Task: estimate the r2SCAN result for Si-site Cr impurity at the 90-degree Shockley partial dislocation in Si (elemental silicon) (Fd3̄m) (Burgers vector 1/6⟨112⟩, line along ⟨110⟩, glide plane (111), core structure: glide set, with the single-period reconstruction, one defect per 15.4 Å of line).
Answer: distance from Cr to its nearest atom (at the core, charge -1) 2.43 Å, Löwdin charge of Cr (at the core, charge -1) 0.72 e, Hirshfeld moment of Cr (at the core, charge -1) 3.10 μB, distance of its best site from the core's centre (charge -1) 0.6 Å and excess Voronoi volume of its best site in the clean core (charge -1) 0.0 %